Calculated properties

formula & symmetry & case & theory & mean distance to the nearest neighbour [Å] & distance between the film's outermost nuclei [Å] & shortest distance between two atoms [Å] \\
\hline
rutile VO2 & P42/mnm & (001) surface, 6.8 Å film & LDA & 1.817 & 5.453 & 1.753 \\
(11$\bar{2}$0)-oriented Zn$_2$SSe surface & P3m1 & 5.8 Å thick & PBEsol & 2.301 & 4.304 & 2.241 \\